ordered K3AuSe0.5S1.5 (space group R3) was studied in DSH, where its calculated band gap equals 4.6 eV.

BAl4N2As3 (space group I-4m2) was studied in PET-OMAD-S (machine-learned potential), where its shear modulus (Hill average) equals 54.00 GPa, its Young's modulus (Hill average) equals 140.0 GPa, its elastic constant C11 equals 166.2 GPa, its elastic constant C12 equals 81.61 GPa, its elastic constant C13 equals 94.82 GPa and its elastic constant C33 equals 154.9 GPa.

Ti6TaSiC4 (space group P-6m2) was studied in LDA, where its formation energy equals -0.8 eV per atom.

ordered NiAl1.5In0.5 (space group Pn-3m) was studied in MACE-MPA-0 (machine-learned potential), where its volume equals 16 Å³ per atom.

SrAu (space group R-3m) was studied in PBEsol, where its elastic Debye temperature equals 120.2 K.

manganese aluminum boride MAB phase (space group Cmmm) (+2% uniaxial strain along [100]) was studied in r2SCAN, where its longest distance from Mn to its first shell of neighbours equals 2.145 Å and its mean transverse strain equals -0.611 %.

Fe2Al (space group I4/mmm) was studied in HSE06 (remark: doubtful: it relaxed to a cell whose proportions differ from the given one's by over 8%), where its volume equals 13 Å³ per atom.

ordered Cs0.5Rb0.5CdP (space group P4mm) was studied in PBEsol0, where its calculated band gap equals 1.7 eV.